DFT results

| Formula | Space group | Case | Theory | Remark | Result |
|---|---|---|---|---|---|
| scandium monosilicide | No. 62 | constrained to the TiSi lattice | HSE | - | electronic density of states near the Fermi level (within about 0.2 eV) 0.402 states/eV per atom |
| CsScTe2 | No. 194 | - | HSEsol | - | electron effective mass m* 0.49 m0 |
| YCuSe2 | No. 10 | constrained to the YCuS2 lattice | HSE | - | computed minimum direct band gap 1.688 eV |
| hexagonal InFeO3 | No. 194 | under 12 GPa pressure | GGA-PBEsol | not the ground state | electronic density of states near the Fermi level (within about 0.2 eV) 0.628 states/eV per atom; spin polarization near the Fermi level -85.03 %; largest local spin magnetic moment μ_spin 2.246 μ_B |
| CsC | P-62m | - | r²SCAN+D4 | - | static k value 9.4 |
| Ta3Cr | No. 123 | - | HISS | - | electronic density of states near the Fermi level (within about 0.2 eV) 0.731 states/eV per atom; average Fermi velocity 4.997 10⁵ m/s |
| BeCdHgTe3 | P3m1 | - | PET-OMat-S (machine-learned potential) | without LO-TO splitting | top zone-centre optical mode 453 1/cm |
| Mg2PbSnS4 | Pmm2 | on the lattice of Mg2PbSnSe4 | HSE | - | average nearest-neighbour interatomic distance 2.672 Å; average nearest-neighbor distance at the 6-coordinate S site 2.926 Å |